Simulation summary

LDA predicts that a parallel bilayer of CdI2-type ZnBr2 on SnS2 sliding from AbC AbC to AbC BcA stacking (site letters run upward, cations lowercase and anions uppercase, layers constrained to equal in-plane lattice constants) (remark: not checked against measurements; the LDA lacks long-range dispersion) has an interlayer binding energy for AbC AbC stacking of 8.75 meV Å⁻². LDA predicts that a PtSSe (Se-Pt-S from the bottom) on SnS₂ bilayer as its top layer slides from the AbC AbC into the AbC BcA stacking (site letters run upward, cations lowercase and anions uppercase, layers constrained to equal in-plane lattice constants) (remark: not checked against measurements; the LDA lacks long-range dispersion) has an interlayer binding energy (in AbC BcA stacking) of 12.87 meV/Å². optB86b-vdW predicts that 4-layer MoSe₂ with AbA BcB CaC AcA stacking (stacking listed bottom to top, anions in uppercase) (remark: not checked against measurements; sensitive to the choice of valence shells) has a layer-layer binding energy per vdW interface of 25.10 meV Å⁻². optB86b-vdW gives a bilayer of GaSe-type Ga2SSe (S-Ga-Ga-Se from the bottom) on GaSe sliding from AbbA BaaB to AbbA CbbC stacking (site letters run upward, cations lowercase and anions uppercase, layers constrained to equal in-plane lattice constants) (remark: not checked against measurements; sensitive to the choice of valence shells) an interlayer binding energy (in AbbA CbbC stacking) of 18.76 meV/Å², an interlayer sliding barrier from the AbbA CbbC stacking of 16.30 meV per unit cell, a sliding barrier per area (out of AbbA CbbC stacking) of 1.356 meV/Å², an interlayer sliding barrier for sliding away from AbbA BaaB stacking of 12.92 meV per unit cell and a peak interlayer shear stress (out of AbbA CbbC stacking) of 317 MPa. rev-vdW-DF2 gives a 5-layer WSe₂ film with layer sequence AbA BcB AbA BaB CbC (anion sites in capitals, lettered from the bottom) (stacking listed bottom to top, anions in uppercase) (remark: not checked against measurements; sensitive to the choice of valence shells) a layer-layer binding energy per vdW interface of 22.64 meV Å⁻². rev-vdW-DF2 gives 5-layer WS₂ in AbA BcB CaC BcB AbA stacking (stacking listed bottom to top, anions in uppercase) (remark: not checked against measurements; this method probably binds layers somewhat too strongly) a layer-layer binding energy per vdW interface of 22.55 meV Å⁻². rev-vdW-DF2 predicts that a bilayer of SnSSe (S-Sn-Se from the bottom) on SnSSe (Se-Sn-S from the bottom) sliding from AcB CaB to AcB AbC stacking (stacking listed bottom to top, anions in uppercase) (remark: not checked against measurements; sensitive to the choice of valence shells) has an interlayer binding energy Eb of 17.35 meV Å⁻², a sliding energy barrier of 22.86 meV per unit cell, an activation energy per unit area for layer sliding of 1.869 meV Å⁻² and an interlayer shear strength of 437 MPa. optB86b-vdW predicts that a bilayer of HfSSe (S-Hf-Se from the bottom) on GaSe sliding from AbbA BcA to AbbA CaB stacking (sites lettered from the bottom, anions in capitals, strained to a common lattice) (remark: not checked against measurements; sensitive to the choice of valence shells) has an interlayer binding energy (in AbbA BcA stacking) of 19.99 meV/Å², a ΔE_slide from AbbA BcA stacking of 20.03 meV per unit cell, a sliding barrier per area (out of AbbA BcA stacking) of 1.671 meV/Å², a sliding barrier relative to AbbA CaB stacking of 6.73 meV per unit cell and a peak interlayer shear stress (out of AbbA BcA stacking) of 336 MPa. r2SCAN+rVV10 predicts that a 5-layer stack of InSe in AbbA BccB AbbA CaaC AbbA stacking (sites lettered from the bottom, anions in capitals) (remark: not checked against measurements) has a layer-layer binding energy per vdW interface of 14.89 meV Å⁻², an electrostatic potential of the top vacuum region relative to the bottom one of -0.5 mV and an out-of-plane 2D polarization (positive upward) of -0.004 pC/m. rev-vdW-DF2 predicts that a 3-layer stack of WSi2N4 in AbBcBbA BcCaCcB CbBaBbC stacking (stacking listed bottom to top, anions in uppercase) (remark: not checked against measurements; this method probably binds layers somewhat too strongly) has a layer-layer binding energy per vdW interface of 24.84 meV Å⁻². optB86b-vdW predicts that a bilayer of α-In2Se3-type Al2Se3 (fourfold side down) sliding from AbBcA BaAcB to AbBcA CbBaC stacking (stacking listed bottom to top, anions in uppercase) (remark: not checked against measurements; rough, as the gap is nearly or fully closed; sensitive to the choice of valence shells) has an interlayer binding energy (in AbBcA BaAcB stacking) of 19.67 meV/Å² and a peak interlayer shear stress (out of AbBcA BaAcB stacking) of 283 MPa. LDA gives an antiparallel bilayer of GaSe-type AlS sliding from AbbA BaaB to AbbA CbbC stacking (sites lettered from the bottom, anions in capitals) (remark: not checked against measurements; the LDA lacks long-range dispersion) an interlayer binding energy (in AbbA BaaB stacking) of 8.09 meV/Å².